DFT results

HSE predicts that NaAcSbH in P-6m2, no. 187 (+1% uniaxial deformation along [0001]) (remark: without LO-TO splitting) has a top optical phonon of 831 cm⁻¹.

r2SCAN+D3(BJ)+SOC predicts that TaNb$_2$Te$_6$H$_3$ in Cm, no. 8 has a volume of 20.4 Å³ per atom.

MACE-MPA-0 (machine-learned potential) predicts that Sr2RuZnO6 in C2/m (remark: without LO-TO splitting) has a top optical phonon of 688 cm⁻¹.

LDA predicts that HfZr$_2$N$_3$ in P-6m2, no. 187 has a volume of 11.4 Å³ per atom.